Computed values

An O atom (neighbours Zn at 1.98 Å (which has 4 O), Zn at 1.99 Å (4 O), In at 2.10 Å (5 O), In at 2.38 Å (6 O); 2.43 Å from the defect) at an O vacancy (charge +1; the missing O was bonded to 1 In and 2 Zn; nearest metals Zn at 1.7 Å, Zn at 2.2 Å, In at 2.2 Å, Zn at 2.8 Å and In at 3.2 Å) in amorphous In-Ga-Zn oxide (In:Ga:Zn = 1:1:2) was studied in r²SCAN (remark: not checked against measurements; a learned potential made the glass; it may ionize in a larger cell; this form is never the stable one in HSE06), where its one-third of the trace of the ¹⁷O hyperfine tensor equals -38.9 MHz, its ¹⁷O hyperfine principal value (smallest in magnitude) equals -32.0 MHz, its ¹⁷O hyperfine principal value (intermediate in magnitude) equals -32.1 MHz and its largest-magnitude principal value of the ¹⁷O hyperfine tensor equals -52.7 MHz.
An O atom (neighbours Ga at 1.79 Å (which has 4 O), Zn at 1.97 Å (4 O), Zn at 1.97 Å (5 O); 2.46 Å from the defect) at interstitial H (charge 0; as H on metal; nearest metals Ga at 1.8 Å, Ga at 2.5 Å, Zn at 2.7 Å, Zn at 3.1 Å and Zn at 3.3 Å) in amorphous In-Ga-Zn oxide (In:Ga:Zn = 1:3:6) was studied in LAK on r2SCAN geometries (remark: a learned potential made the glass; this form is never the stable one in HSE06), where its one-third of the trace of the ¹⁷O hyperfine tensor equals -12.2 MHz, its ¹⁷O hyperfine principal value (smallest in magnitude) equals -0.4 MHz, its ¹⁷O hyperfine principal value (intermediate in magnitude) equals -0.7 MHz and its largest-magnitude principal value of the ¹⁷O hyperfine tensor equals -35.5 MHz.
Within r²SCAN, an O atom (neighbours Ga at 1.87 Å (which has 4 O), Zn at 1.89 Å (4 O), Zn at 1.94 Å (4 O); 2.39 Å from the defect) at interstitial H (charge 0; as H on metal; nearest metals Zn at 1.8 Å, Ga at 2.2 Å, Zn at 2.4 Å, Zn at 2.6 Å and Ga at 2.7 Å) in non-crystalline InGaZnO$_4$ formed by cooling at 3 kelvin per picosecond (remark: a learned potential made the glass; this form is never the stable one in HSE06) is found to have a one-third of the trace of the ¹⁷O hyperfine tensor of -28.3 MHz, a ¹⁷O hyperfine principal value (smallest in magnitude) of -4.0 MHz, a ¹⁷O hyperfine principal value (intermediate in magnitude) of -4.4 MHz and a largest-magnitude principal value of the ¹⁷O hyperfine tensor of -76.6 MHz.
An O atom (neighbours Ga at 1.85 Å (which has 4 O), Ga at 1.89 Å (4 O), Ga at 1.89 Å (3 O); 3.06 Å from the defect) at an O vacancy holding one H (charge 0; as H on metal; the missing O was bonded to 3 Ga; nearest metals Ga at 1.6 Å, Ga at 2.1 Å, Ga at 2.1 Å, Zn at 3.4 Å and Ga at 3.5 Å) in amorphous Ga-Zn-O with Ga:Zn = 2:1 was studied in r²SCAN (remark: not checked against measurements; a learned potential made the glass; this form is never the stable one in HSE06), where its one-third of the trace of the ¹⁷O hyperfine tensor equals -72.5 MHz, its ¹⁷O hyperfine principal value (smallest in magnitude) equals -63.8 MHz, its ¹⁷O hyperfine principal value (intermediate in magnitude) equals -64.0 MHz and its largest-magnitude principal value of the ¹⁷O hyperfine tensor equals -89.7 MHz.
Within HSE06 on r2SCAN geometries, an O atom (neighbours Ga at 1.84 Å (which has 4 O), Ga at 1.89 Å (5 O), Ga at 2.03 Å (5 O); H at 1.88 Å; 1.88 Å from the defect) at interstitial H (charge 0; as H on metal; nearest metals Ga at 2.0 Å, Ga at 2.4 Å, Ga at 2.9 Å, Ga at 3.0 Å and Ga at 3.0 Å) in amorphous Ga-Zn-O with Ga:Zn = 5:1 (remark: a learned potential made the glass; this form is never the stable one in HSE06) is found to have a one-third of the trace of the ¹⁷O hyperfine tensor of -76.0 MHz, a ¹⁷O hyperfine principal value (smallest in magnitude) of -54.0 MHz, a ¹⁷O hyperfine principal value (intermediate in magnitude) of -54.0 MHz and a largest-magnitude principal value of the ¹⁷O hyperfine tensor of -121 MHz.
Within LAK on r2SCAN geometries, an O atom (neighbours Zn at 1.91 Å (which has 4 O), Zn at 1.97 Å (4 O), Zn at 1.99 Å (4 O), Zn at 2.00 Å (4 O); 2.66 Å from the defect) at interstitial H (charge 0; as H on metal; nearest metals Zn at 1.8 Å, Zn at 1.8 Å, Zn at 2.6 Å, Zn at 2.7 Å and Zn at 3.1 Å) in amorphous Ga-Zn-O with Ga:Zn = 1:5 (remark: a learned potential made the glass; the structure isn't a minimum in HSE06; this form is never the stable one in HSE06) is found to have a one-third of the trace of the ¹⁷O hyperfine tensor of -18.1 MHz, a ¹⁷O hyperfine principal value (smallest in magnitude) of -5.9 MHz, a ¹⁷O hyperfine principal value (intermediate in magnitude) of -6.1 MHz and a largest-magnitude principal value of the ¹⁷O hyperfine tensor of -42.2 MHz.
Within r²SCAN, an O atom (neighbours Ga at 1.91 Å (which has 4 O), Ga at 1.94 Å (5 O), Ga at 1.96 Å (4 O); 2.39 Å from the defect) at an O vacancy (charge +1; the missing O was bonded to 2 Ga; nearest metals Ga at 1.7 Å, Ga at 1.9 Å, Ga at 3.0 Å, Ga at 3.5 Å and Ga at 3.6 Å) in a-Ga$_2$O$_3$ (remark: not checked against measurements; a learned potential made the glass; this form is never the stable one in HSE06) is found to have a one-third of the trace of the ¹⁷O hyperfine tensor of -33.0 MHz, a ¹⁷O hyperfine principal value (smallest in magnitude) of -19.6 MHz, a ¹⁷O hyperfine principal value (intermediate in magnitude) of -19.8 MHz and a largest-magnitude principal value of the ¹⁷O hyperfine tensor of -59.7 MHz.
Within HSE06 on r2SCAN geometries, an O atom (neighbours Ga at 1.80 Å (which has 3 O), Ga at 2.01 Å (5 O), In at 2.11 Å (6 O); 2.75 Å from the defect) at an O vacancy (charge +1; the missing O was bonded to 2 In and 1 Ga; nearest metals Ga at 1.8 Å, In at 2.1 Å, In at 2.4 Å, In at 2.8 Å and Ga at 3.4 Å) in amorphous 2:1:1 indium-gallium-zinc oxide (remark: not checked against measurements; a learned potential made the glass; this form is never the stable one in HSE06) is found to have a one-third of the trace of the ¹⁷O hyperfine tensor of -27.5 MHz, a ¹⁷O hyperfine principal value (smallest in magnitude) of -14.0 MHz, a ¹⁷O hyperfine principal value (intermediate in magnitude) of -14.4 MHz and a largest-magnitude principal value of the ¹⁷O hyperfine tensor of -54.1 MHz.
Within r²SCAN, an O atom (neighbours Ga at 1.93 Å (which has 3 O), Zn at 1.97 Å (4 O), Ga at 2.05 Å (5 O), In at 2.25 Å (5 O); 2.41 Å from the defect) at an O vacancy holding one H (charge 0; as H on metal; the missing O was bonded to 1 In and 2 Ga; nearest metals Ga at 1.8 Å, Ga at 1.9 Å, In at 2.2 Å, Ga at 3.5 Å and Ga at 3.8 Å) in amorphous 2:3:1 indium-gallium-zinc oxide (remark: not checked against measurements; a learned potential made the glass; this form is never the stable one in HSE06) is found to have a one-third of the trace of the ¹⁷O hyperfine tensor of -49.8 MHz, a ¹⁷O hyperfine principal value (smallest in magnitude) of -42.0 MHz, a ¹⁷O hyperfine principal value (intermediate in magnitude) of -42.1 MHz and a largest-magnitude principal value of the ¹⁷O hyperfine tensor of -65.2 MHz.
An O atom (neighbours Zn at 2.06 Å (which has 4 O), In at 2.20 Å (5 O), In at 2.24 Å (5 O), In at 2.53 Å (6 O), In at 2.54 Å (6 O); 2.89 Å from the defect) at an O vacancy holding one H (charge 0; as H on metal; the missing O was bonded to 2 In, 1 Ga and 1 Zn; nearest metals In at 1.7 Å, In at 1.8 Å, Ga at 2.5 Å, Zn at 2.6 Å and Zn at 3.2 Å) in amorphous 2:1:3 indium-gallium-zinc oxide was studied in HSE06 on r2SCAN geometries (remark: not checked against measurements; a learned potential made the glass; this form is never the stable one in HSE06), where its one-third of the trace of the ¹⁷O hyperfine tensor equals -30.6 MHz, its ¹⁷O hyperfine principal value (smallest in magnitude) equals -20.2 MHz, its ¹⁷O hyperfine principal value (intermediate in magnitude) equals -20.3 MHz and its largest-magnitude principal value of the ¹⁷O hyperfine tensor equals -51.3 MHz.
Within HSE06 on r2SCAN geometries, an O atom (neighbours Ga at 1.89 Å (which has 3 O), Ga at 1.93 Å (5 O), Ga at 1.94 Å (4 O); 3.05 Å from the defect) at an O vacancy (charge +1; the missing O was bonded to 3 Ga; nearest metals Ga at 1.8 Å, Ga at 2.5 Å, Ga at 2.7 Å, In at 3.0 Å and Ga at 3.3 Å) in amorphous In-Ga-O with In:Ga = 1:1 (remark: not checked against measurements; a learned potential made the glass; it may ionize in a larger cell; this form is never the stable one in HSE06) is found to have a one-third of the trace of the ¹⁷O hyperfine tensor of -76.3 MHz, a ¹⁷O hyperfine principal value (smallest in magnitude) of -68.7 MHz, a ¹⁷O hyperfine principal value (intermediate in magnitude) of -69.1 MHz and a largest-magnitude principal value of the ¹⁷O hyperfine tensor of -91.2 MHz.
Within HSE06 on r2SCAN geometries, an O atom (neighbours Ga at 1.82 Å (which has 3 O), In at 2.12 Å (5 O), In at 2.21 Å (6 O); 3.5 Å from the defect) at an O vacancy (charge +1; the missing O was bonded to 1 In and 2 Ga; nearest metals Ga at 2.1 Å, Ga at 2.5 Å, In at 2.6 Å, In at 3.3 Å and Ga at 3.3 Å) in amorphous In-Ga-O with In:Ga = 2:1 (remark: not checked against measurements; a learned potential made the glass; it may ionize in a larger cell; this form is never the stable one in HSE06) is found to have a one-third of the trace of the ¹⁷O hyperfine tensor of -32.6 MHz, a ¹⁷O hyperfine principal value (smallest in magnitude) of -24.4 MHz, a ¹⁷O hyperfine principal value (intermediate in magnitude) of -24.9 MHz and a largest-magnitude principal value of the ¹⁷O hyperfine tensor of -48.5 MHz.
Within HSE06 on r2SCAN geometries, an O atom (neighbours Zn at 1.90 Å (which has 4 O), Zn at 1.92 Å (4 O), Zn at 1.95 Å (3 O), Zn at 2.07 Å (4 O); 3.65 Å from the defect) at an O vacancy holding one H (charge 0; as H on metal; the missing O was bonded to 1 Ga and 3 Zn; nearest metals Ga at 1.8 Å, Zn at 2.1 Å, Zn at 2.2 Å, Zn at 3.0 Å and Ga at 3.3 Å) in amorphous Ga-Zn oxide (Ga:Zn = 1:2) (remark: not checked against measurements; a learned potential made the glass; this form is never the stable one in HSE06) is found to have a one-third of the trace of the ¹⁷O hyperfine tensor of -41.4 MHz, a ¹⁷O hyperfine principal value (smallest in magnitude) of -33.1 MHz, a ¹⁷O hyperfine principal value (intermediate in magnitude) of -33.5 MHz and a largest-magnitude principal value of the ¹⁷O hyperfine tensor of -57.6 MHz.
An O atom (neighbours In at 2.08 Å (which has 5 O), In at 2.08 Å (4 O), In at 2.18 Å (5 O); 3.31 Å from the defect) at an O vacancy (charge +1; the missing O was bonded to 2 In and 1 Ga; nearest metals In at 1.9 Å, In at 2.1 Å, Ga at 2.3 Å, In at 3.3 Å and In at 3.7 Å) in amorphous 3:1:2 indium-gallium-zinc oxide was studied in HSE06 on r2SCAN geometries (remark: not checked against measurements; a learned potential made the glass; it may ionize in a larger cell; this form is never the stable one in HSE06), where its one-third of the trace of the ¹⁷O hyperfine tensor equals -38.7 MHz, its ¹⁷O hyperfine principal value (smallest in magnitude) equals -27.7 MHz, its ¹⁷O hyperfine principal value (intermediate in magnitude) equals -28.1 MHz and its largest-magnitude principal value of the ¹⁷O hyperfine tensor equals -60.4 MHz.
Within LAK on r2SCAN geometries, an O atom (neighbours Ga at 1.98 Å (which has 5 O), In at 2.10 Å (5 O), Ga at 2.13 Å (4 O), In at 2.15 Å (6 O); 2.5 Å from the defect) at an O vacancy holding two H (charge +1; as H2; the missing O was bonded to 1 In and 2 Ga; nearest metals Ga at 2.1 Å, In at 2.5 Å, Ga at 2.6 Å, Ga at 2.9 Å and Ga at 3.4 Å) in amorphous 1:4:1 indium-gallium-zinc oxide (remark: not checked against measurements; a learned potential made the glass; this form is never the stable one in HSE06) is found to have a one-third of the trace of the ¹⁷O hyperfine tensor of -30.8 MHz, a ¹⁷O hyperfine principal value (smallest in magnitude) of -24.5 MHz, a ¹⁷O hyperfine principal value (intermediate in magnitude) of -24.6 MHz and a largest-magnitude principal value of the ¹⁷O hyperfine tensor of -43.2 MHz.
Within HSE06 on r2SCAN geometries, an O atom (neighbours Ga at 1.83 Å (which has 4 O), Zn at 1.89 Å (4 O), Zn at 1.91 Å (4 O); 2.87 Å from the defect) at an O vacancy (charge +1; the missing O was bonded to 2 Ga and 2 Zn; nearest metals Zn at 1.4 Å, Ga at 1.8 Å, Zn at 2.3 Å, Ga at 2.3 Å and Ga at 3.4 Å) in amorphous 1:3:2 indium-gallium-zinc oxide (remark: not checked against measurements; a learned potential made the glass; this form is never the stable one in HSE06) is found to have a one-third of the trace of the ¹⁷O hyperfine tensor of -36.3 MHz, a ¹⁷O hyperfine principal value (smallest in magnitude) of -24.2 MHz, a ¹⁷O hyperfine principal value (intermediate in magnitude) of -24.3 MHz and a largest-magnitude principal value of the ¹⁷O hyperfine tensor of -60.4 MHz.
An O atom (neighbours Zn at 1.93 Å (which has 5 O), Zn at 2.00 Å (4 O), Zn at 2.03 Å (4 O), In at 2.18 Å (4 O); 3.02 Å from the defect) at an O vacancy (charge +1; the missing O was bonded to 1 In and 2 Zn; nearest metals Zn at 1.9 Å, In at 2.0 Å, Zn at 2.9 Å, Zn at 3.3 Å and Zn at 3.4 Å) in amorphous In-Zn-O with In:Zn = 1:2 was studied in HSE06 on r2SCAN geometries (remark: not checked against measurements; a learned potential made the glass; it may ionize in a larger cell; this form is never the stable one in HSE06), where its one-third of the trace of the ¹⁷O hyperfine tensor equals -63.5 MHz, its ¹⁷O hyperfine principal value (smallest in magnitude) equals -50.2 MHz, its ¹⁷O hyperfine principal value (intermediate in magnitude) equals -50.3 MHz and its largest-magnitude principal value of the ¹⁷O hyperfine tensor equals -90.2 MHz.
Within HSE06 on r2SCAN geometries, an O atom (neighbours Zn at 1.96 Å (which has 4 O), Zn at 1.97 Å (3 O), In at 2.19 Å (6 O), In at 2.41 Å (6 O); 3.52 Å from the defect) at an O vacancy (charge +1; the missing O was bonded to 1 In and 2 Zn; nearest metals Zn at 1.8 Å, In at 2.1 Å, Zn at 2.5 Å, In at 3.5 Å and In at 3.5 Å) in amorphous In-Zn-O with In:Zn = 2:1 (remark: not checked against measurements; a learned potential made the glass; this form is never the stable one in HSE06) is found to have a one-third of the trace of the ¹⁷O hyperfine tensor of -29.0 MHz, a ¹⁷O hyperfine principal value (smallest in magnitude) of -19.8 MHz, a ¹⁷O hyperfine principal value (intermediate in magnitude) of -20.0 MHz and a largest-magnitude principal value of the ¹⁷O hyperfine tensor of -47.3 MHz.
An O atom (neighbours In at 2.11 Å (which has 6 O), In at 2.13 Å (4 O), In at 2.26 Å (5 O); 2.68 Å from the defect) at an O vacancy (charge +1; the missing O was bonded to 3 In; nearest metals In at 2.1 Å, In at 2.1 Å, In at 2.1 Å, Ga at 3.5 Å and In at 3.8 Å) in amorphous 3:1:1 indium-gallium-zinc oxide was studied in LAK on r2SCAN geometries (remark: not checked against measurements; a learned potential made the glass; this form is never the stable one in HSE06), where its one-third of the trace of the ¹⁷O hyperfine tensor equals -76.0 MHz, its ¹⁷O hyperfine principal value (smallest in magnitude) equals -61.0 MHz, its ¹⁷O hyperfine principal value (intermediate in magnitude) equals -62.0 MHz and its largest-magnitude principal value of the ¹⁷O hyperfine tensor equals -104 MHz.
Within LAK on r2SCAN geometries, an O atom (neighbours Ga at 1.82 Å (which has 4 O), Ga at 1.83 Å (4 O), In at 2.14 Å (4 O); 5.56 Å from the defect) at an O vacancy holding one H (charge 0; as H on metal; the missing O was bonded to 1 In and 2 Ga; nearest metals Ga at 1.8 Å, In at 2.1 Å, Ga at 2.7 Å, Ga at 3.5 Å and Ga at 3.6 Å) in amorphous In-Ga-O with In:Ga = 1:5 (remark: not checked against measurements; a learned potential made the glass; it may ionize in a larger cell; this form is never the stable one in HSE06) is found to have a one-third of the trace of the ¹⁷O hyperfine tensor of -164 MHz, a ¹⁷O hyperfine principal value (smallest in magnitude) of -158 MHz, a ¹⁷O hyperfine principal value (intermediate in magnitude) of -159 MHz and a largest-magnitude principal value of the ¹⁷O hyperfine tensor of -175 MHz.
An O atom (neighbours Zn at 1.92 Å (which has 4 O), Zn at 2.08 Å (5 O), Zn at 2.14 Å (5 O), In at 2.19 Å (6 O); 2.4 Å from the defect) at interstitial H (charge 0; as H on metal; nearest metals Zn at 1.8 Å, Zn at 1.8 Å, Zn at 1.8 Å, In at 2.9 Å and Zn at 3.3 Å) in amorphous 5:1:6 indium-gallium-zinc oxide was studied in r²SCAN (remark: a learned potential made the glass; the structure isn't a minimum in HSE06; this form is never the stable one in HSE06), where its one-third of the trace of the ¹⁷O hyperfine tensor equals -22.9 MHz, its ¹⁷O hyperfine principal value (smallest in magnitude) equals -2.3 MHz, its ¹⁷O hyperfine principal value (intermediate in magnitude) equals -2.8 MHz and its largest-magnitude principal value of the ¹⁷O hyperfine tensor equals -63.7 MHz.
Within HSE06 on r2SCAN geometries, an O atom (neighbours Ga at 1.85 Å (which has 4 O), Zn at 1.94 Å (4 O), In at 2.31 Å (7 O), In at 2.48 Å (6 O); 2.56 Å from the defect) at interstitial H (charge 0; as H on metal; nearest metals Zn at 1.7 Å, Zn at 2.8 Å, Ga at 2.9 Å, In at 3.2 Å and In at 3.3 Å) in amorphous 2:1:2 indium-gallium-zinc oxide (remark: a learned potential made the glass; the structure isn't a minimum in HSE06; this form is never the stable one in HSE06) is found to have a one-third of the trace of the ¹⁷O hyperfine tensor of -30.2 MHz, a ¹⁷O hyperfine principal value (smallest in magnitude) of -13.2 MHz, a ¹⁷O hyperfine principal value (intermediate in magnitude) of -13.3 MHz and a largest-magnitude principal value of the ¹⁷O hyperfine tensor of -64.0 MHz.
Within r²SCAN, an O atom (neighbours Zn at 1.93 Å (which has 4 O), Zn at 1.95 Å (4 O), Zn at 1.96 Å (3 O), In at 2.29 Å (6 O); 3.34 Å from the defect) at an O vacancy (charge +1; the missing O was bonded to 1 In and 2 Zn; nearest metals Zn at 1.7 Å, Zn at 1.9 Å, In at 2.4 Å, In at 3.4 Å and Zn at 3.6 Å) in amorphous In-Zn-O with In:Zn = 1:1 (remark: not checked against measurements; a learned potential made the glass; it may ionize in a larger cell; this form is never the stable one in HSE06) is found to have a one-third of the trace of the ¹⁷O hyperfine tensor of -34.8 MHz, a ¹⁷O hyperfine principal value (smallest in magnitude) of -25.3 MHz, a ¹⁷O hyperfine principal value (intermediate in magnitude) of -25.5 MHz and a largest-magnitude principal value of the ¹⁷O hyperfine tensor of -53.6 MHz.
An O atom (neighbours In at 2.11 Å (which has 4 O), In at 2.11 Å (5 O), In at 2.24 Å (5 O); 2.19 Å from the defect) at an O vacancy holding one H (charge 0; as H on metal; the missing O was bonded to 2 In, 1 Ga and 1 Zn; nearest metals Zn at 1.9 Å, In at 1.9 Å, Zn at 2.7 Å, In at 2.7 Å and In at 3.5 Å) in amorphous 4:1:1 indium-gallium-zinc oxide was studied in r²SCAN (remark: not checked against measurements; a learned potential made the glass; it may ionize in a larger cell; this form is never the stable one in HSE06), where its one-third of the trace of the ¹⁷O hyperfine tensor equals -55.1 MHz, its ¹⁷O hyperfine principal value (smallest in magnitude) equals -37.0 MHz, its ¹⁷O hyperfine principal value (intermediate in magnitude) equals -37.4 MHz and its largest-magnitude principal value of the ¹⁷O hyperfine tensor equals -91.0 MHz.
Within HSE06 on r2SCAN geometries, an O atom (neighbours Ga at 1.84 Å (which has 4 O), Zn at 2.05 Å (4 O), Ga at 2.06 Å (5 O), Ga at 2.29 Å (5 O); 2.44 Å from the defect) at interstitial H (charge 0; as H on metal; nearest metals Zn at 1.8 Å, Ga at 2.6 Å, Ga at 2.7 Å, Ga at 2.8 Å and Ga at 2.9 Å) in amorphous Ga-Zn oxide (Ga:Zn = 1:1) (remark: a learned potential made the glass; this form is never the stable one in HSE06) is found to have a one-third of the trace of the ¹⁷O hyperfine tensor of -34.5 MHz, a ¹⁷O hyperfine principal value (smallest in magnitude) of -14.8 MHz, a ¹⁷O hyperfine principal value (intermediate in magnitude) of -14.8 MHz and a largest-magnitude principal value of the ¹⁷O hyperfine tensor of -73.9 MHz.
Within r²SCAN, an O atom (neighbours Ga at 1.94 Å (which has 6 O), Ga at 1.98 Å (5 O), Ga at 2.12 Å (4 O), In at 2.20 Å (6 O); 3.1 Å from the defect) at an O vacancy (charge +1; the missing O was bonded to 2 In and 1 Ga; nearest metals Ga at 1.9 Å, In at 2.7 Å, Ga at 3.0 Å, Ga at 3.2 Å and In at 3.2 Å) in amorphous In-Ga-O with In:Ga = 1:2 (remark: not checked against measurements; a learned potential made the glass; it may ionize in a larger cell; this form is never the stable one in HSE06) is found to have a one-third of the trace of the ¹⁷O hyperfine tensor of -60.4 MHz, a ¹⁷O hyperfine principal value (smallest in magnitude) of -50.2 MHz, a ¹⁷O hyperfine principal value (intermediate in magnitude) of -50.2 MHz and a largest-magnitude principal value of the ¹⁷O hyperfine tensor of -80.8 MHz.
Within r²SCAN, an O atom (neighbours Ga at 1.88 Å (which has 4 O), Ga at 1.94 Å (4 O), In at 2.19 Å (5 O), In at 2.43 Å (5 O); 2.96 Å from the defect) at an O vacancy holding one H (charge 0; as H on metal; the missing O was bonded to 3 In and 1 Ga; nearest metals Ga at 2.2 Å, In at 2.4 Å, In at 2.5 Å, In at 2.6 Å and Zn at 3.1 Å) in amorphous 1:2:1 indium-gallium-zinc oxide (remark: not checked against measurements; a learned potential made the glass; it may ionize in a larger cell; this form is never the stable one in HSE06) is found to have a one-third of the trace of the ¹⁷O hyperfine tensor of -111 MHz, a ¹⁷O hyperfine principal value (smallest in magnitude) of -99.0 MHz, a ¹⁷O hyperfine principal value (intermediate in magnitude) of -100 MHz and a largest-magnitude principal value of the ¹⁷O hyperfine tensor of -133 MHz.